Calculated properties

At the HSEsol+SOC level, iridium monosilicide (space group No. 129) shows a computed bandgap of 0.00 eV.

According to DFT-HSE06, AgSrSb (space group No. 187) has a computed bandgap of 0.00 eV.

At the DFT-PBEsol level, HfBa6O8 (space group No. 225) (at 2 GPa) shows a computed bandgap of 2.60 eV.

At the DFT-HSE06 level, TiAuIn2 (space group P4/mmm) (-3.6% uniaxial strain along [001]) shows a computed bandgap of 0.00 eV.

At the DFT-r2SCAN level, HfYGe (space group No. 129) shows a computed bandgap of 0.00 eV.

At the r2SCAN+D3(BJ) level, HgB2Si8N8 (space group No. 164) shows a computed bandgap of 0.00 eV.

According to DFT-HSE06, Y4Te3S4 (space group No. 12) has a computed bandgap of 2.16 eV.

At the DFT (LDA) level, CdI2-type vanadium diiodide (-1.5% uniaxial strain along [1-100]) shows a computed bandgap of 0.61 eV.

According to DFT-HSE06, AlCu2Ti (space group No. 99) has a computed bandgap of 0.00 eV.

According to LAK, CuTaGe (space group No. 194) has a computed bandgap of 0.00 eV.

At the DFT-PBEsol level, PdAu6 (space group No. 123) shows a computed bandgap of 0.00 eV.

According to rSCAN, InSbTeSSe (space group No. 6) has a computed bandgap of 0.66 eV.